First-principles data

amorphous SiO<sub>2</sub>/monolayer MoS<sub>2</sub> stack, Mo atom (bonded to 5 S at 2.36 to 2.37 Å; 2.4 Å from the defect's centre; 2.9 Å into the monolayer MoS2 from the other interface) at an S vacancy (charge +1; spin moment 1 μB; 1.5 Å into the monolayer MoS2 from the interface) in a stack by PBEsol ΔSCF on HSE06+D3(BJ) geometries (remark: atoms' shifts narrowly missed their lab check; one small model of the interface; the mean of any spin-split line; includes a wider rearrangement of the stack; atoms move off their sites; includes a move of the unpaired electrons, which photoemission may not show) -> ΔBE (Mo 3d, same atom, with defect minus without) 0.18 eV